PET-MAD-S 1.6+D3(BJ) (machine-learned potential) run on NaICl₆ [R3̄] finished: lowest zone-center optical phonon frequency (negative if imaginary) = 77.60 cm-1
PBEsol run on PdRb₂F₆ [P3̄m1], on the lattice of K2PdF6 (remark: without LO-TO splitting) finished: top zone-centre optical mode = 594 cm-1